Crystal  System  Theory  Remark  Thermochemical threshold at 0 K [eV]
gas-phase dipolar dissociation e⁻ + CF3CF2CH3 → C2F5⁻ + CH3⁺ + e⁻  parent molecule: 1,1,1,2,2-pentafluoropropane  CCSD(T)//ωB97X-D3(BJ)  not checked against measurements  12.16